DFT results

compound; space group; method; shortest Zr–Si bond length [Å]; nearest-neighbour Zr–Zr distance [Å]; shortest Zr–Pb bond length [Å]
Zr5Pb3Si; P63/mcm; r2SCAN; 2.68; 2.97; 3.04